- a-InGaZnO$_4$ cooled at a rate of 270 × 10¹² K/s, O atom (of a hydroxyl; neighbours Zn at 2.08 Å (which has 5 O), Zn at 2.11 Å (4 O), In at 2.19 Å (5 O); H at 0.975 Å; 0.98 Å from the defect) at interstitial H (charge +1; as a hydroxyl; nearest metals Zn at 2.5 Å, Zn at 2.5 Å, In at 2.7 Å, Ga at 3.0 Å and Ga at 3.0 Å): r2SCAN (remark: not checked against measurements; a learned potential made the glass; without the cell's charged background, about 0.2 eV higher per unit of positive charge; with the core hole its sign may differ) initial-state ΔBE(O 1s) vs. the O mean in the defect-free film 1.20 eV, change in the atom's initial-state O 1s binding energy on introducing the defect 1.99 eV